Calculated properties

* 4H-silicon carbide, gallium incorporated on the silicon sublattice complexed with boron incorporated on the silicon sublattice (Ga(Si)–B(Si)), 4H polytype, charge -1, spin 1/2, on the hexagonal site of Si and the hexagonal site of Si, about C1 symmetry, nucleus: C with 1 B at 1.67 Å, 2 Si at 1.89 Å and 1 Ga at 2.15 Å, with the most spin: DFT-HSE06 carbon-13 contact hyperfine coupling 36.5 MHz, axial component b of the carbon-13 hyperfine tensor (A∥ = a + 2b) 37.3 MHz, integrated spin magnetization in the atom's Voronoi volume 0.391 electrons, PAW-sphere s spin population of the atom 0.012 electrons, atomic p spin population ρ_p (PAW sphere) 0.210 electrons
* C [Fd-3m], Au on C's site, charge +1, spin 1, about C3v symmetry, nucleus: C with 4 C at 1.49 to 1.57 Å, 2.6 Å from the atom with the most spin, mean of 6 alike: r2SCAN on HSE06 geometries (remark: in a test radical the isotropic part was over 25% off the all-electron value) carbon-13 contact hyperfine coupling -5.57 MHz, axial component b of the carbon-13 hyperfine tensor (A∥ = a + 2b) 0.83 MHz